Simulation summary

According to HSE06, an O vacancy whose neighbors include 2 N in place of 2 O, near the interface of a-Al2O3 on a-InGaZnO4 (z = 5.1 Å into amorphous Al2O3, with z = 0 at interface 1) (remark: one site in one model; shallow levels aren't counted; the defect moves or rebonds away from this site; includes a wider rearrangement of the stack; a more oxidized form may be more stable) has a thermodynamically stable charge state with EF at the valence band maximum of amorphous InGaZnO4 of 6 e.